First-principles data

## Co2Ni2SiGe3 (Pm)
DFT-PBEsol results
formation enthalpy: -0.41 eV/atom

## Al2NiAg (R3m)
vdW-DF-C09 results
remark: doubtful: it includes the strain energy of another functional's geometry
formation enthalpy: -0.06 eV/atom

## Ge2Au2Te5 (P-3m1)
r²SCAN+rVV10 results
remark: doubtful: it includes the strain energy of another functional's geometry
formation enthalpy: -0.02 eV/atom

## CoAgSi2 (Pmn21)
DFT-PBEsol results
remark: doubtful: it includes the strain energy of another functional's geometry
formation enthalpy: -0.02 eV/atom

## Sc₂InN₃ (I4/mmm, No. 139)
DFT-PBEsol results
formation enthalpy: -1.30 eV/atom

## Ta₃Al₅ (Pmmm, No. 47)
DFT-PBEsol results
formation enthalpy: -0.22 eV/atom

## Hf₂CSi (Pmmn, No. 59)
PET-MAD-S 1.6 (machine-learned potential) results
formation enthalpy: -0.75 eV/atom

## Pt2SSe (P-6m2)
r²SCAN+rVV10 results
formation enthalpy: -0.02 eV/atom

## Be₃ZnO₄ (Amm2, No. 38)
DFT-PBE results
formation enthalpy: -2.29 eV/atom

## GeMoCSn (Pmm2, No. 25)
LAK results
remark: doubtful: it includes the strain energy of another functional's geometry
formation enthalpy: 0.71 eV/atom

## IrAgCu₂ (Pmm2, No. 25)
DFT-PBEsol results
formation enthalpy: 0.26 eV/atom

## ZnHgBr4, sheet
DFT-PBEsol results
formation enthalpy: -0.75 eV/atom

## CsRbZrCl6 (F-43m)
WC results
remark: doubtful: it includes the strain energy of another functional's geometry
formation enthalpy: -2.04 eV/atom

## Nb₄C₃N (Pm-3m, No. 221)
DFT-PBEsol results
formation enthalpy: -0.80 eV/atom

## B20 CoSi (P2₁3, No. 198)
DFT-PBE results
formation enthalpy: -0.61 eV/atom
expt.: formation enthalpy = -100 kJ/mol (298 K)

## AuBi₃ (P4/mmm, No. 123)
PET-OMat-S (machine-learned potential) results
formation enthalpy: 0.24 eV/atom

## AlBP₂ (P3m1, No. 156)
DFT-PBE results
formation enthalpy: -0.22 eV/atom

## Fe₅Pd (P-3m1, No. 164)
MACE-MPA-0 (machine-learned potential) results
formation enthalpy: 0.12 eV/atom

## Li₂SnCSiO₇ (P2₁/m, No. 11)
DFT-PBEsol results
formation enthalpy: -2.07 eV/atom

## CuFe₂Sb₂O₈ (P-1, No. 2)
PBE+U results
formation enthalpy: -1.59 eV/atom

## InAlO₃ (R3m, No. 160)
DFT-PBEsol results
remark: doubtful: it includes the strain energy of another functional's geometry
formation enthalpy: -2.31 eV/atom

## ordered Nb₀.₅Ta₀.₅Mo (Fm-3m, No. 225)
DFT-PBE results
remark: doubtful: it includes the strain energy of another functional's geometry
formation enthalpy: -0.14 eV/atom

## TiMoS₄ (P-6m2, No. 187)
optB88-vdW results
remark: doubtful: it includes the strain energy of another functional's geometry
formation enthalpy: -1.19 eV/atom

## Cr3AgN (P-4m2)
rVV10 results
remark: doubtful: it includes the strain energy of another functional's geometry
formation enthalpy: 0.04 eV/atom